With WC, we obtain for a v(Ba)⁰ center in BaAg2Sn3 (P6/mmm, hexagonal) (36-atom host supercell, chemical potentials taken from the elemental phases) (remark: doubtful: it includes the strain energy of another functional's geometry) a defect formation energy of 3.3 eV.

Calculations on SrPt2Zn4 (P42/mnm, tetragonal) with r²SCAN yield a length of lattice vector a of 7.722 Å, a lattice parameter c of 4.145 Å, a density of 9.932 g/cm^3, an avg. NN distance r_NN of 2.653 Å and a minimum interatomic distance of 2.590 Å.